Calculated properties

## triclinic CH₇Al₃O (space group P-1), lattice fixed to that of CH₇Ga₃O
r2SCAN+D3(BJ) results
me*: 1.26 mₑ

## trigonal AlAsSiS (space group P3m1)
LAK results
me*: 0.56 mₑ

## anatase TiO₂ (space group I4₁/amd), [001], [110] shear strain component = +2.25%
HSE06 hybrid DFT results
me*: 0.61 mₑ
experiment: unstrained TiO2 (anatase, I41/amd): electron mass 1 m_e (single crystal)

## tetragonal Cd₂GeSiN₄ (space group I-42m)
TASK results
me*: 0.20 mₑ

## rhombohedral Sc₃Y₂Ga₂N₇ (space group R3m), under biaxial strain of +1.2% in the (0001) plane
r2SCAN meta-GGA results
me*: 0.41 mₑ

## cubic Zr₄Rh₄SbAs₃ (space group P-43m), uniaxial strain ∥ [001]: -1.5%
HSE06 hybrid DFT results
remark: doubtful
me*: 0.32 mₑ

## C10H24P2O4 (space group C2/m), -2% uniaxial strain along [001]
r2SCAN+D3(BJ) results
me*: 2.13 mₑ

## tetragonal Mg₂AuInS₄ (space group I-42m), under biaxial strain of +1% in the (001) plane
r2SCAN meta-GGA results
me*: 0.20 mₑ

## KRb3Li4Te4 (space group I4mm)
HSE06 hybrid DFT results
me*: 0.25 mₑ

## rhombohedral PbZrO₃ (space group R-3c)
DFT (PBEsol) results
me*: 0.41 mₑ

## orthorhombic Zn₂PN₃ (space group Cmce)
r2SCAN meta-GGA results
remark: doubtful
me*: 0.51 mₑ

## triclinic BaSrAu₂O₈ (space group P1)
DFT (PBEsol) results
me*: 1.07 mₑ

## trigonal HfSn₂PtS₈ (space group P3m1)
vdW-DF-C09 results
me*: 0.55 mₑ

## monoclinic Ga₄P₃F₃ (space group Cm)
WC results
me*: 0.16 mₑ

## monoclinic Sc₂AlBN₄ (space group Pm), lattice fixed to that of Ga₂AlBN₄
DFT-LDA results
me*: 0.57 mₑ

## monoclinic C₄Br₂F₆Te (space group C2/c)
r2SCAN+D4 results
remark: doubtful
me*: 3.50 mₑ

## tetragonal LiAg₂TaSe₄ (space group I-4), uniaxial strain ∥ [100]: -1.5%
DFT (PBEsol) results
remark: doubtful
me*: 0.76 mₑ

## CaZnSSe (space group R3m)
DFT-LDA results
me*: 0.14 mₑ

## rhombohedral SbInF₆ (space group R-3), under biaxial strain of -2.25% in the (0001) plane
DFT (PBEsol) results
remark: doubtful
me*: 0.68 mₑ

## monoclinic Ag₂YGaGeO₆ (space group C2), 1.5 GPa
DFT (PBEsol) results
me*: 0.48 mₑ

## trigonal BeMg₂Se₂Te (space group P3m1)
r2SCAN meta-GGA results
remark: doubtful
me*: 0.22 mₑ

## C2H2BClF3N (space group P-1), at 1.5 GPa
rVV10 results
remark: doubtful
me*: 6.10 mₑ

## tetragonal BeMg₄Te₅ (space group I-4)
DFT (PBEsol) results
remark: doubtful
me*: 0.16 mₑ

## gamma-TeO2 (space group P212121), +4.5% shear strain between [010] and [100]
TM results
me*: 0.72 mₑ

## KLiMg3O4 (space group Cm)
r2SCAN meta-GGA results
me*: 0.41 mₑ

## Sr5PbSe6 (space group P-31m)
HSE06 hybrid DFT results
me*: 1.18 mₑ

## monoclinic Cs₂CdSbH (space group P2₁/m), lattice fixed to that of Cs₂CdAsH
DFT (PBEsol) results
me*: 0.52 mₑ

## Zn2SnSiW2O12 (space group P-3)
DFT (PBEsol) results
me*: 1.43 mₑ

## wurtzite ZnTe (space group P63mc), -2.4% biaxial strain in the (10-10) plane
HSE06 hybrid DFT results
me*: 0.20 mₑ
experiment: unstrained ZnTe (F-43m): electron mass 0.12 m_e (average weighted mass)

## orthorhombic HHgOF (space group Pmn2₁)
DFT-LDA results
me*: 0.35 mₑ

## triclinic HfZrPdS₆ (space group P1), under biaxial strain of +2% in the (010) plane
HLE16 results
remark: doubtful
me*: 0.64 mₑ

## monoclinic Cd₂MgWO₆ (space group P2₁/c)
DFT (PBEsol) results
me*: 0.76 mₑ